Computed values

[PBE] Mo₃C₂P (R32): mean density of states in a window of roughly ±0.4 eV centred on EF = 0.293 states/eV per atom
[PET-OMat-S (machine-learned potential)] BiInAg (Imm2): formation energy from the elements = 0.08 eV/atom
[PBE] SiGe (P3m1), neutral germanium vacancy (site 1 of 3), +1.5% biaxial strain in the (0001) plane (cubic {111}), 24-atom supercell: total magnetization of the cell = 0.001 μ_B, maximum spin magnetic moment on a single atom = 0.000 μ_B
[PBE] wurtzite BAs (P63mc), neutral H interstitial, 36-atom cell, As-rich: defect formation energy = 2.18 eV
[r²SCAN+D3(BJ)] LaSO (Cmce), (110) facet, 8.0 Å thick film: EA = 1.62 eV
[MACE-MPA-0 (machine-learned potential)] SnSiO₄ (P2): bulk modulus K = 25 GPa
[MACE-MPA-0+D3(BJ) (machine-learned potential)] Mg₆SeTe₅ (Cm): volume = 31.8 Å³/atom
[r2SCAN] ruthenium diboride (Pmmn), (100) facet, 8.6 Å thick film: mean density of states in a window of roughly ±0.2 eV centred on EF = 0.266 states/eV per atom
[PBE] Bi₈PdPt₃ (R-3): formation energy from the elements = -0.23 eV/atom
[PBEsol] Al₈MoTi₃ (Imm2), neutral titanium-on-aluminum antisite (site 1 of 8), 24-atom simulation cell: mean density of states in a window of roughly ±0.4 eV centred on EF = 0.583 states/eV per atom
[PBE0@PBE] MgKSb (P6₃mc), (10-10) facet, 4.2 Å thick film: calculated bandgap = 2.15 eV
[PBEsol] wurtzite AlP (P63mc), (11-20) surface, 3.9 Å film: EA = 3.86 eV
[optB88-vdW] NbWS3Se (P3m1), Br substituting for S (site 2 of 3), 1 in 12: mean density of states in a window of roughly ±0.4 eV centred on EF = 0.319 states/eV per atom
[revTPSS] GeSb₂SeTe₃, sheet (remark: doubtful): EA = 4.72 eV
[PBEsol] ScInN2 (R-3m), neutral In-on-Sc antisite, 28-atom cell: avg. 1NN radial relaxation around the defect (+ outward, − inward) = 0.044 Å, maximum host-atom displacement = 0.050 Å
[PBEsol] Ni₂Zr (Fd-3m), cobalt-on-nickel substitution, sublattice concentration 1/16: mean density of states in a window of roughly ±0.4 eV centred on EF = 1.013 states/eV per atom